- tantalum diffusion along the (11-22)[1-100] symmetric tilt grain boundary in hexagonal close-packed ruthenium: RPBE (remark: the same calculation in r2SCAN missed its lab check) activation energy including any defect formation (along [1-100]) 3.97 eV, activation energy including any defect formation (along [11-2-3]) 3.46 eV, activation energy in the easiest direction minus the bulk's -1.29 eV, activation energy in the easiest direction minus the bulk's, plus the segregation energy -1.61 eV
- gaseous Co(CO)3(NO), name: tricarbonyl(nitrosyl)cobalt: G0W0@ωB97X-D3(BJ)//ωB97X-D3(BJ) (remark: not checked against measurements; spin-contaminated) binding energy of occupied level 19 (counted from the highest, with levels of like energy grouped) 36.4 eV
- α-Al2O3 with a hydroxylated (0001) facet carrying terminal OH at 5.1 nm⁻² and bridged OH at 5.1 nm⁻², surface Al atom (bonded to 4 O, and to N of the adsorbate; 1.6 Å below the adsorbate-free surface's top heavy atom) beside intact adsorbed pyridine, adsorbate coverage of 0.73 per nm²: HSE06 ΔSCF on r2SCAN+rVV10 geometries (remark: a bond of the surface opens) core-level Al 2p3/2 binding-energy shift (relative to the substrate's own line) 0.41 eV
- first transition state of Sn-O bond breaking in the wet etching of SnO2 by aqueous H2PO4⁻ (cluster model Sn(OH)3-OSn(OH)3), 3 further explicit waters, etchant at 1 mol/L, a path on which the metal first binds the new group; at this point: Sn-O forms: ωB97M-V/SMD//B3LYP-D4 Sn-O Wiberg bond order (forming bond) 0.04
- In2O3 in the amorphous state, O atom (of a hydroxyl; neighbours In at 2.14 Å (which has 5 O), In at 2.27 Å (6 O), In at 2.42 Å (6 O); H at 1.015 Å; 1.02 Å from the defect) at interstitial H (charge +1; as a hydroxyl; nearest metals In at 2.5 Å, In at 2.6 Å, In at 2.7 Å, In at 2.8 Å and In at 2.9 Å): DFT (r2SCAN) (remark: such values missed their lab check; a learned potential made the glass) quadrupole coupling C_Q of ¹⁷O -3.53 MHz, field-gradient asymmetry η 0.33
- tantalum ad-atom on a single freestanding sheet of 2H-phase WS2: rev-vdW-DF2 (remark: the same atoms are lower as another defect; not checked against measurements) binding energy of the free neutral atom to the sheet (positive if bound) 2.75 eV
- a-InGaZnO4 surface at a coverage of 6.9 OH/nm², band of the In-O stretch of OH bonded to Al and In (mixed with the skeletal bend at Al bonded to two C and two O; one mode per cell) at the reacting site after the step O-H* + AlMe3 → O-AlMe2* + CH4, slab model with a cell area of 1.2 nm²: DFT (PBEsol) (remark: not checked against measurements; one small patch, and a learned potential made the glass; the product may have lower forms; rough, from few k-points) infrared intensity (per cell, summed over both in-plane directions) 50 km/mol
- AbA BcB-stacked Janus bilayer WSSe (Se-W-S/S-W-Se), under 2 GPa of vertical compressive stress, atomic planes lettered upward, capitals mark anions: HSE06 on r2SCAN+rVV10 geometries (remark: not checked against measurements) calculated band gap 1.4 eV
- wurtzite GaN, Li atom occupying a Ga lattice site adjacent to a Ge atom occupying a Ga lattice site, net magnetization 2 μB (q = +1), 1 μB (q = 0): HISS (remark: such barriers missed their lab check, and real ones can be far lower) Marcus capture barrier (electron capture at charge +1) 1.89 eV, classical capture barrier from the configuration-coordinate curves (hole capture at charge 0) 0.01 eV, Marcus capture barrier (hole capture at charge 0) 0.01 eV
- aminated (001) surface of monoclinic HfO2 with 3.8 bridging NH2 and 3.8 bridging OH groups per nm², C atom (in C8H25N4Sn; bonded to 3 H and N; 1.7 Å above the adsorbate-free surface's top heavy atom; one of 6 alike) of reacted Sn(NMe2)4 (turned into C8H25N4Sn (with H from the slab, on Hf and N)), adsorbate coverage of 0.95 per nm²: PBEsol ΔSCF on r2SCAN+rVV10 geometries (remark: its lab check passed, but had no case like this; the surface is metastable, as it has a lower form; other products may be lower) core-level C 1s binding energy (from the vacuum level of the adsorbate-free surface, calibrated to one measured line) 289.57 eV
- aqueous cleavage of the B-O bond of [BF3-OSiH3]⁻ (a cluster model of borosilicate glass) by acid hydrolysis with H3O⁺, adduct-free direct pathway, 1 M etchant, 3 added explicit waters: r2SCAN-D4/SMD//B3LYP-D4 (remark: this method missed its lab check; the change with temperature is unreliable) log10 of the Eyring rate per bond in s⁻¹ (80 °C, 1 mol/L of etchant) -3.1, log10 of the Eyring rate per bond in s⁻¹ (160 °C, 1 mol/L of etchant) -1.5
- reaction CoH(PF3)4(g) + 2 SiH2I2(g) → CoSi2(s) + 4 PF3(g) + 1/2 H2(g) + 4 HI(g): rev-vdW-DF2 (remark: this method missed its lab check, putting depositions too far uphill) electronic reaction energy 2.97 eV, reaction free energy with each gas at 1 bar (200 °C) -1.17 eV, reaction free energy with each gas at 1 bar (300 °C) -1.93 eV, reaction free energy with each gas at 1 bar (400 °C) -2.69 eV
- clean MgO(100) surface, one impact of a neutral 50 eV Ar atom, impinging along the normal 0.1 Å from the top atom (O), path 0.09 Å from O at the top and 0.10 Å from Mg sunk 2.1 Å below the top, 0 K substrate, depth positive below the host's top atom, negative above: r2SCAN molecular dynamics (remark: one trajectory, not a mean) kinetic energy of the slab (at 50.7 fs) 19.57 eV, kinetic energy of the slab (at 110.6 fs) 14.16 eV, kinetic energy of the slab (at 141.2 fs) 13.22 eV, kinetic energy of the slab (at 168.6 fs) 13.03 eV, kinetic energy of the slab (at 196.1 fs) 19.32 eV, kinetic energy of the slab (at 237.7 fs) 12.63 eV
- zincblende SiGe (F-43m), interstitial O atom adjacent to a Ge monovacancy, ordered-alloy cell, spin magnetization 0 μB with defect charge 0 and 1 μB with defect charge -1, defect charge -1 taken in a metastable atomic arrangement: hybrid DFT (HSE06) (remark: from an extrapolated curve; such barriers missed their lab check, and real ones can be far lower) classical capture barrier from the configuration-coordinate curves (hole capture at charge -1) 0.95 eV
- vacancy on the Ga site near the interface of SiO2 and GaN (1-100), GaN side of interface 2, depth 1.5 Å, 4 N first neighbours: HISS (remark: one site in one model; not converged with the cell's size; the same calculation in HSE06 missed its lab check) effective correlation energy U (charge -2) 1.00 eV
- quartz-type GeO2, Mg atom occupying a Ge lattice site, spin magnetic moments of 0 and 1 μB in charge states 0 and -1, respectively, metastable in charge state -1: HSE06 + one-dimensional multiphonon theory (remark: it has rearranged away from the named sites; one vibration describes it poorly; such values missed their lab check badly, and real capture can be far faster) direct multiphonon capture cross-section at 300 K (electron capture at charge 0) 5.5e-22 cm², direct multiphonon capture cross-section at 450 K (electron capture at charge 0) 2.1e-19 cm², direct multiphonon capture coefficient at 300 K (electron capture at charge 0) 9.9e-15 cm³/s, activation energy of the capture cross-section near 300 K (electron capture at charge 0) 0.46 eV
- rutile SnO2 (P42/mnm), Zn atom occupying a Sn lattice site adjacent to a Ta atom occupying a Sn lattice site, charge +1, spin 1, about C1 symmetry, nucleus: Sn with 6 O at 2.02 to 2.21 Å, 3.69 Å from the atom with the most spin: r2SCAN on HSE06 geometries net spin on the atom (in its Voronoi cell) -0.008 electrons
- RuSi (Pm-3m), Fe diffusion via vacancies, substitutional on the Si site, paired with V_Si: RPBE on r2SCAN geometries (remark: not checked against measurements; activation energies built on it missed their lab check) migration barrier (in all three dimensions) 2.81 eV, top of the highest hop in which the guest moves (above the lowest guest-vacancy pair) 2.81 eV
- hexagonal La2O3 (P-3m1), Ge on La's site next to Si on La's site, charge +1, spin 1/2, about C1 symmetry, nucleus: La with 7 O at 2.33 to 2.76 Å, 3.44 Å from the atom with the most spin, mean of 2 alike: hybrid DFT (HSE06) (remark: this charge is never the stable one; the isotropic part lacks core polarization) isotropic ¹³⁹La hyperfine coupling a 16.9 MHz, axial ¹³⁹La hyperfine coupling b (A∥ = a + 2b) 1.98 MHz
- rutile TiO2 (P42/mnm), Ru on Ti's site, charge +2, spin 1, about C2 symmetry, nucleus: Ti with 6 O at 1.89 to 2.13 Å, 3.66 Å from the atom with the most spin, mean of 2 alike: PBEsol on HSE06 geometries (remark: hardly checked against measurements for such a metal) isotropic ⁴⁷Ti hyperfine coupling a -1.52 MHz, axial ⁴⁷Ti hyperfine coupling b (A∥ = a + 2b) -0.28 MHz
- aqueous SiF3-N(CH3)SiH3 + OH⁻ reaction (Si–N cleavage, SiCN cluster model), with 3 extra explicit water molecules and 1 M etchant, via an associative route: r2SCAN-D4/SMD//B3LYP-D4 (remark: this method missed its lab check) Gibbs energy of the product complex relative to the separated reactants (25 °C) -98.7 kJ/mol
- Si2H6/β-Si3N4(0001) (clean surface), coverage 0.67 per nm², reacted: split into SiH2 (on N and Si), H (on Si) and SiH3 (on N and Si), 1 Si-H and 1 Si-Si bonds opened: RPBE-D3//r2SCAN+rVV10 (remark: not checked against measurements; the surface is metastable, as it has a lower form; other products may be lower) reactive adsorption energy from the gas (negative if exothermic) -6.09 eV
- diamond cubic Si (Fd-3m), Se at a substitutional site adjacent to S at a substitutional site, net magnetization 1 μB (q = +1), 0 μB (q = 0): DD-r2SCAN (remark: depends on the cell's size) transition level above valence band (+1/0) 0.97 eV, transition level below conduction band (+1/0) 0.18 eV
- monoclinic Ga2O3, interstitial H atom adjacent to a C atom occupying an O lattice site, O site, CN = 3 (Ga), d_avg = 1.91 Å, M = 1 μB (q = 0), 0 μB (q = -1): DD-r2SCAN + one-dimensional multiphonon theory with HSE06 coupling (remark: one charge is never the lowest (negative U); other routes probably dominate; depends on where the coupling is taken; such values missed their lab check badly, and real capture can be far faster) direct multiphonon capture cross-section at 300 K (electron capture at charge 0) 7.5e-21 cm²
- bixbyite Y2O3, N atom occupying an O lattice site adjacent to an Al atom occupying an Y lattice site, charge +3, C1 symmetry, local vibrational mode: the highest of 6: RPBE at r2SCAN's lattice (remark: its lab check passed, but had no case like this) harmonic wavenumber 868 cm-1
- Ta4N5 (I4/m), interstitial Y atom: DFT (r2SCAN) Bader charge of Y 1.70 e, magnetic moment of Y 0 μB, relaxation volume 12.5 Å³, shortest Y-N distance 2.27 Å
- wurtzite AlN (P63mc), Si on Al's site next to a vacancy of N, net spin 0 μB at charge 0 and 1 μB at charge -1: DFT (r2SCAN) mass-weighted displacement ΔQ between the charge states (0/-1) 1.54 amu^½ Å, largest displacement of an atom between the charge states (0/-1) 0.15 Å
- gas-phase abstraction Rh(C2H4)2(acac) + Br → Rh(CH3C(O)CHC(CH2)O)(C2H4)2 + HBr, acac: acetylacetonate: transition-state theory with Eckart tunneling on PW6B95-D3(BJ)//ωB97X-D3(BJ) (remark: not checked against measurements; the pair may be trapped as a complex) log10 of the rate constant in cm³ molecule⁻¹ s⁻¹ (100 °C, high-pressure limit) -15.1, log10 of the rate constant in cm³ molecule⁻¹ s⁻¹ (200 °C, high-pressure limit) -14.3, log10 of the rate constant in cm³ molecule⁻¹ s⁻¹ (300 °C, high-pressure limit) -13.8, log10 of the rate constant in cm³ molecule⁻¹ s⁻¹ (400 °C, high-pressure limit) -13.4
- Si dangling bond backed by two Si and one O near the SiO2/Si0.75Ge0.25(001) interface, with the Si0.75Ge0.25 strained to Si, 0.7 Å into the Si0.75Ge0.25 from interface 2, total charge +1, reaction: Si-F → bare Si + F in a nearby bond: HISS (remark: one path at one site in one model; more than one step, with one saddle converged; not checked against measurements) energy of the transition state relative to the neutral passivated site alone and a hole at the valence edge of Si0.75Ge0.25 3.15 eV
- Rh (Fm-3m), randomly distributed substitutional V on Rh sites, defect-to-lattice-site ratio 2.9:100: DFT (PBEsol) typical distance from V to the nearest V 4.17 Å, typical distance from V to the nearest Rh 2.61 Å, typical distance from Rh to the nearest Rh 2.65 Å
- oxygen vacancy with incorporated fluorine near the interface between amorphous ZrO2 and the amorphous Al2O3 beneath it, 0.1 Å into the a-Al2O3 from interface 1: DFT (r2SCAN) (remark: one site in one model; not checked against measurements) binding energy (positive if bound) relative to a free F atom (charge +1 before and after) 7.35 eV, binding energy (positive if bound) relative to a free F atom (charge 0 before and after) 6.20 eV, binding energy (positive if bound) relative to a free F atom (Fermi level at the CBM of amorphous ZrO2) 6.20 eV
- amorphous ternary oxide containing indium and gallium in a mole ratio of 1 to 5, O atom (bonded to 3 Ga; 2.65 Å from the defect) at an O vacancy (charge 0; the missing O was bonded to 3 Ga; nearest metals Ga at 1.4 Å, Ga at 1.7 Å, Ga at 2.1 Å, Ga at 3.1 Å and Ga at 3.6 Å): LAK on r2SCAN geometries (remark: such values missed their lab check; a learned potential made the glass) quadrupole coupling C_Q of ¹⁷O 3.71 MHz